DFT results

Calculations on randomly placed interstitial O atoms in Pd2Si (P-62m, no. 189) (5.8 defects per 100 lattice sites) with PBEsol (remark: part may come from the host's own distortion; many defects may have changed form on relaxing; a cell changed shape, which a film might not allow) yield a root-mean-square displacement of atoms from their ideal lattice positions of 0.27 angstrom, a largest principal strain against the perfect crystal at equal volume (in any cell, uncertain by up to 2 points) of 3.2 %, a mean number of silicon neighbours around an interstitial of 1.9 and a mean number of palladium neighbours around an interstitial of 0.7.